Computed values

r2SCAN ΔSCF on r2SCAN+rVV10 geometries run on bare NiSi(010), in the setting Pnma, whose b is the shortest axis, surface Si atom (bonded to 4 Ni and Si, and to N of the adsorbate; 0.2 Å above the adsorbate-free surface's top heavy atom) beside reacted SiMe3(NHSiMe3) (split into C3H9Si (on Si) and C3H10NSi (on Si)), coverage 0.44 per nm² (remark: its lab check passed, but had no case like this; the thin slab distorts; the surface is metastable, as it has a lower form; other products may be lower) finished: core-level Si 2p3/2 binding energy (from the Fermi level, calibrated to one measured line) = 99.57 eV, core-level Si 2p3/2 binding-energy shift (relative to the substrate's own line) = 0.01 eV, initial-state part of the Si 2p3/2 shift (relative to the substrate's own line) = -0.20 eV, final-state (screening) part of the Si 2p3/2 shift (relative to the substrate's own line) = 0.21 eV
HSE06 ΔSCF on r2SCAN+rVV10 geometries run on Si₀.₅Ge₀.₅(100)-(2×1) with the dangling bond of every dimer atom saturated by one Cl, surface Si atom (bonded to 2 Si and Ge, and to O of the adsorbate; 3.4 Å below the adsorbate-free surface's top heavy atom) beside reacted O2 (split into 2 × O (on Si)), adsorbate coverage of 0.82 per nm² (remark: one random arrangement of the alloy; other products may be lower) finished: core-level Si 2p3/2 binding energy (from the vacuum level of the adsorbate-free surface, calibrated to one measured line) = 106.12 eV, core-level Si 2p3/2 binding-energy shift (relative to the substrate's own line) = 0.69 eV
r2SCAN ΔSCF on r2SCAN+rVV10 geometries run on amorphous SiO2 with 4.1 F per nm², surface Si atom (bonded to 3 O, and to C of the adsorbate; 3.3 Å below the adsorbate-free surface's top heavy atom) beside reacted CF2 (inserted into a surface Si-O bond), coverage 0.69 per nm² (remark: its lab check passed, but had no case like this; one small patch, and a learned potential made the glass; the surface is metastable, as it has a lower form; other products may be lower) finished: core-level Si 2p3/2 binding energy (from the vacuum level of the adsorbate-free surface, calibrated to one measured line) = 108.94 eV, core-level Si 2p3/2 binding-energy shift (relative to the substrate's own line) = -0.56 eV, initial-state part of the Si 2p3/2 shift (relative to the substrate's own line) = -0.37 eV, final-state (screening) part of the Si 2p3/2 shift (relative to the substrate's own line) = -0.19 eV
r2SCAN ΔSCF on r2SCAN+rVV10 geometries run on clean β-Si₃N₄(0001) slab, surface Si atom (bonded to 3 N and H; 0.4 Å below the adsorbate-free surface's top heavy atom) beside reacted SiHMe3 (split into C2H7Si (on N and Si) and CH3 (on Si)), adsorbate coverage of 0.67 per nm² (remark: its lab check passed, but had no case like this; the surface is metastable, as it has a lower form; other products may be lower) finished: core-level Si 2p3/2 binding energy (from the vacuum level of the adsorbate-free surface, calibrated to one measured line) = 106.96 eV, core-level Si 2p3/2 binding-energy shift (relative to the substrate's own line) = 0.15 eV, initial-state part of the Si 2p3/2 shift (relative to the substrate's own line) = 0.23 eV, final-state (screening) part of the Si 2p3/2 shift (relative to the substrate's own line) = -0.08 eV
r2SCAN ΔSCF on r2SCAN+rVV10 geometries run on clean silicon (111) surface with its 2×2 adatom–rest-atom reconstruction, surface Si atom (bonded to 4 Si; 1.9 Å below the adsorbate-free surface's top heavy atom; one of 2 alike) beside reacted InMe3 (split into CH3In (on Si) and 2 × CH3 (on Si)), adsorbate coverage of 0.65 per nm² (remark: its lab check passed, but had no case like this; the real surface's full reconstruction is left out; other products may be lower) finished: core-level Si 2p3/2 binding energy (from the vacuum level of the adsorbate-free surface, calibrated to one measured line) = 103.85 eV, core-level Si 2p3/2 binding-energy shift (relative to the substrate's own line) = -0.23 eV, initial-state part of the Si 2p3/2 shift (relative to the substrate's own line) = -0.25 eV, final-state (screening) part of the Si 2p3/2 shift (relative to the substrate's own line) = 0.02 eV
r2SCAN ΔSCF on r2SCAN+rVV10 geometries run on hydroxylated m-HfO₂(-111) with terminal and bridging OH coverages of 2.3 and 2.3 nm⁻², Si atom (bonded to 2 H, and to O and Hf of the surface) of intact adsorbed SiH2, adsorbate coverage of 0.76 per nm² (remark: its lab check passed, but had no case like this) finished: core-level Si 2p3/2 binding energy (from the vacuum level of the adsorbate-free surface, calibrated to one measured line) = 104.90 eV
r2SCAN ΔSCF on r2SCAN+rVV10 geometries run on clean C54-TiSi₂(001) slab, surface Si atom (bonded to 4 Ti and Si, and to Ti of the adsorbate; 0.1 Å above the adsorbate-free surface's top heavy atom) beside reacted TiCp(NMe2)3 (split into C6H18N3Ti (on Si and Ti) and C5H5 (on Ti)), adsorbate coverage of 0.64 per nm² (remark: its lab check passed, but had no case like this; the thin slab distorts; the surface is metastable, as it has a lower form; other products may be lower) finished: core-level Si 2p3/2 binding energy (from the Fermi level, calibrated to one measured line) = 99.01 eV, core-level Si 2p3/2 binding-energy shift (relative to the substrate's own line) = 0.03 eV, initial-state part of the Si 2p3/2 shift (relative to the substrate's own line) = 0.13 eV, final-state (screening) part of the Si 2p3/2 shift (relative to the substrate's own line) = -0.10 eV
PBEsol ΔSCF on r2SCAN+rVV10 geometries run on amorphous Al₂O₃ with 7.2 F atoms/nm², Si atom (in Cl2HSi; bonded to H and 2 Cl, and to O of the surface) of reacted SiHCl3 (split into Cl2HSi (on O) and Cl (on Al)), adsorbate coverage of 0.90 per nm² (remark: its lab check passed, but had no case like this; one small patch, and a learned potential made the glass; the surface is metastable, as it has a lower form; other products may be lower) finished: core-level Si 2p3/2 binding energy (from the vacuum level of the adsorbate-free surface, calibrated to one measured line) = 108.85 eV
PBEsol ΔSCF on r2SCAN+rVV10 geometries run on bare CoSi₂(111) slab whose topmost trilayer is Si–Co–Si, surface Si atom (bonded to 4 Co and 2 Si, and to P of the adsorbate; 1.5 Å below the adsorbate-free surface's top heavy atom) beside reacted PCl3 (split into P (on Co and Si), 2 × Cl (on Si) and Cl (on Co and Si)), adsorbate coverage of 0.91 per nm² (remark: its lab check passed, but had no case like this; other products may be lower) finished: core-level Si 2p3/2 binding energy (from the Fermi level, calibrated to one measured line) = 99.72 eV, core-level Si 2p3/2 binding-energy shift (relative to the substrate's own line) = 0.14 eV